Computed values

When C8H12N2O4S2Zn [P21] is calculated with r²SCAN+rVV10, the shear modulus is 9.1 GPa, the Young's modulus is 23.5 GPa, the Poisson ratio is 0.30, the density is 2.00 g/cm³, the hydrostatic bulk modulus is 18.4 GPa and the universal anisotropy index is 1.1.
When VTa₂C₃ [C2/m, #12] is calculated with DFT-r2SCAN, the bulk modulus is 296 GPa.